Simulation summary

Within PBEsol, B₂AsSb (#160) (-3% [0001] uniaxial strain) is found to have a hole eff. mass (directional harmonic avg.) of 0.223 m₀, a G_H of 103.7 GPa, a polycrystalline Young's modulus (Hill) of 245.8 GPa, a c11 of 266.1 GPa and a c12 of 55.92 GPa.